When α-Na3PO4 (P-421c) (at 300 K) is calculated with DFT (r2SCAN), the cutoff frequency for 50% of the phonon heat transport in 100 nm grains is 73 cm^-1 and the cutoff frequency for 90% of the phonon heat transport in 100 nm grains is 253 cm^-1.
When triclinic Ti2O(PO4)2 (#2) (at 300 kelvin) is calculated with DFT (r2SCAN), the cutoff frequency for 90% of the phonon heat transport in 100 nm grains is 298 cm^-1.